Cr2O(PO4) (C2/c, no. 15) by r²SCAN+U → maximum altermagnetic splitting ΔE_max 0.10 eV, average altermagnetic (AM) splitting of opposite-spin bands 0.034 eV, stabilization energy of the best altermagnetic state over the best non-altermagnetic state 4.4 meV per magnetic atom
trirutile LiFe2F6 (P42nm, no. 102) by r²SCAN+U → maximum altermagnetic splitting ΔE_max 0.02 eV, average altermagnetic (AM) splitting of opposite-spin bands 0.007 eV, stabilization energy of the best altermagnetic state over the best non-altermagnetic state 2.6 meV per magnetic atom
CoTaO4 (I41md, no. 109) by r²SCAN+U → maximum altermagnetic splitting ΔE_max 0.38 eV, average altermagnetic (AM) splitting of opposite-spin bands 0.070 eV
VMoF5 (C2/c, no. 15) by r²SCAN+U → maximum altermagnetic splitting ΔE_max 0.09 eV, average altermagnetic (AM) splitting of opposite-spin bands 0.020 eV, stabilization energy of the best altermagnetic state over the best non-altermagnetic state 1.6 meV per magnetic atom
KPdRuF7 (C2/c) by DFT (r2SCAN) → maximum altermagnetic splitting ΔE_max 0.26 eV, average altermagnetic (AM) splitting of opposite-spin bands 0.045 eV, stabilization energy of the best altermagnetic state over the best non-altermagnetic state 1.2 meV per magnetic atom
Fe2O(AsO4) (I41md, no. 109) by DFT (r2SCAN) → maximum altermagnetic splitting ΔE_max 0.29 eV
MnBr2 (Pnnm) by r²SCAN+U+rVV10 → maximum altermagnetic splitting ΔE_max 0.35 eV, stabilization energy of the best altermagnetic state over the best non-altermagnetic state 12.5 meV per magnetic atom
CsVH3 (P63/mmc, no. 194) by r²SCAN+rVV10 → maximum altermagnetic splitting ΔE_max 0.02 eV, average altermagnetic (AM) splitting of opposite-spin bands 0.002 eV, stabilization energy of the best altermagnetic state over the best non-altermagnetic state 1.7 meV per magnetic atom
2H-CuFeO2 (P63/mmc, no. 194) by r²SCAN+U → maximum altermagnetic splitting ΔE_max 0.15 eV, stabilization energy of the best altermagnetic state over the best non-altermagnetic state 2.8 meV per magnetic atom
MnGeO3 (Pnma, no. 62) by r²SCAN+U → maximum altermagnetic splitting ΔE_max 0.16 eV, average altermagnetic (AM) splitting of opposite-spin bands 0.019 eV, stabilization energy of the best altermagnetic state over the best non-altermagnetic state 3.6 meV per magnetic atom
NaPrTc2O6 (R32, no. 155) by DFT (r2SCAN) → maximum altermagnetic splitting ΔE_max 0.11 eV, stabilization energy of the best altermagnetic state over the best non-altermagnetic state 77.1 meV per magnetic atom
Ca2LaRuO6 (P21, no. 4) by DFT (r2SCAN) → maximum altermagnetic splitting ΔE_max 0.12 eV, average altermagnetic (AM) splitting of opposite-spin bands 0.021 eV, stabilization energy of the best altermagnetic state over the best non-altermagnetic state 0.4 meV per magnetic atom
Fe2SeI4 (C2, no. 5) by DFT (r2SCAN) → maximum altermagnetic splitting ΔE_max 0.31 eV, average altermagnetic (AM) splitting of opposite-spin bands 0.059 eV, stabilization energy of the best altermagnetic state over the best non-altermagnetic state 4.2 meV per magnetic atom
NiTiF6 (P-31c, no. 163) by r²SCAN+U → maximum altermagnetic splitting ΔE_max 0.05 eV, stabilization energy of the best altermagnetic state over the best non-altermagnetic state 0.0 meV per magnetic atom
NaMnBr3 (R3c) by r²SCAN+U+rVV10 → maximum altermagnetic splitting ΔE_max 0.15 eV, stabilization energy of the best altermagnetic state over the best non-altermagnetic state 6.4 meV per magnetic atom
Fe2AuF3 (C2) by r²SCAN+U → maximum altermagnetic splitting ΔE_max 0.70 eV, average altermagnetic (AM) splitting of opposite-spin bands 0.212 eV, stabilization energy of the best altermagnetic state over the best non-altermagnetic state 0.0 meV per magnetic atom